DFT results

| compound | symmetry | system | theory | volume [Å³ per atom] |
|---|---|---|---|---|
| barium iron niobium oxide (Ba$_2$FeNbO$_6$) | P4/mmm, No. 123 | -0.8% biaxial strain parallel to (110) | GGA-PBEsol | 13.0 |
| ordered NbAs$_{0.5}$P$_{1.5}$ | Cm, No. 8 | - | MACE-MPA-0 (machine-learned potential) | 16.4 |